Calculated properties

## grattarolaite (Fe₃PO₇), F substitutional on O (1-fold site), substituted fraction x = 1/21
DFT-PBEsol results
remark: not the ground state
lattice parameter a: 8.066 Å
cell parameter along the c axis: 6.974 Å
mean distance between the dopant and the closest atom: 1.634 Å
ΔV/V (per-atom volumes): 1.225 %

## MgCdS2 (P3m1), As substituting for S (next to 3 Cd and 1 Mg), 1 in 18
DFT (r2SCAN) results
total spin moment ms of the cell: 1 μB
maximum atom-resolved spin moment: 0.282 μB

## (110) rock-salt LiCl surface, 14.3 Å thin film
DFT-PBE results
electron affinity χ: 1.55 eV

## ordered GeS₀.₅Se₀.₅ (Pmc2₁), freestanding sheet, number of layers: 1
hybrid DFT (HSE06) results
remark: doubtful
electron affinity χ: 3.07 eV

## hexagonal Na₃Sb
hybrid DFT (HSE06) results
theoretical smallest valence-to-conduction band gap at the same k-point: 1.090 eV
experiment: band gap = 1.1 eV (α)

## (100) ordered Hf₀.₅Zr₀.₅O₂ surface (Pmmn), 7.1 Å thin film
DFT (LDA) results
remark: doubtful: it includes the strain energy of another functional's geometry
surface energy per unit area: 1.39 J m-2

## ordered Mg₀.₇₅Zn₀.₂₅Ge₀.₅Si₀.₅N₂ (P1)
PBEsol+D3 results
CBM effective mass: 0.27 m_0

## (110) B2 IrAl surface, 4.2 Å thin film
DFT (LDA) results
electron work function: 5.24 eV

## Li₃Zn (Fm3̄m)
DFT (r2SCAN) results
remark: doubtful
lattice parameter a: 6.350 Å

## AlCl3 (C2/m), sheet, 1 layer
rSCAN results
theoretical band gap: 6.26 eV

## ordered CuIn₀.₅Ga₀.₅Se₂ (I4̄), Pb substitutional on Cu (site 1 of 2), substituted fraction x = 1/8
PBE+rVV10L results
remark: doubtful: it includes the strain energy of another functional's geometry
substitutional energy: 1.31 eV

## SnSSe (P3m1)
PBE+D3 results
V/N: 25.1 A^3/atom